Calculated properties

Crystal; Symmetry; System; Method; Remark; Result
the gas-phase dissociation MoCp2Me → MoCpMe + Cp; -; -; B2GP-PLYP-D3(BJ)//ωB97X-D3(BJ); not checked against measurements; bond dissociation energy at 0 K 4.44 eV
water-induced splitting of the Si–N linkage of Si(NH2)2F-NHSiH3 (a molecular model of silicon nitride) in aqueous media; -; 4 further explicit waters, in pure water, associative path; ωB97M-V/C-PCM//B3LYP-D4; "this method missed its lab check; in ωB97M-V/SMD it lies below a neighboring minimum, so is no barrier from that side"; "Gibbs free energy change from the isolated reactants to the second transition state (hydrogen transfer) at 25 °C 59.4 kJ/mol; Gibbs free energy change at 25 °C from the separated reactants to the third transition state (2 H transfers) 57.0 kJ/mol; G(TS5) − G(separated reactants) for H transfer at 25 °C 34.2 kJ/mol"
molecule of H2 occupying an interstice in an amorphous oxide of In and Zn in the atomic ratio 1:1; -; -; DD-PBE0; "a learned potential made the glass; not checked against measurements"; "spread (1σ) over sites adjacent to voids in the lowest elementary-step barrier for H2 cleavage into one cation-bound H and a hydroxyl at charge 0 0.17 eV; SD of the minimum one-step H2 hopping barrier across sites bordering voids (charge state 0) 0.32 eV"
rhombohedral YOF; R-3m; interstitial H, in the growth that favours it most, with chemical potentials relative to the elements of -0.71 eV for H; r2SCAN with HSE06 band edges; "a lower state may be missing; not checked against measurements"; "formation energy E_f of the defect with charge +1 for a Fermi level at the top of the valence band -1.85 eV; formation energy E_f of the defect with charge -1 for a Fermi level at the top of the valence band 5.90 eV; E_form (E_F at midgap) 1.47 eV"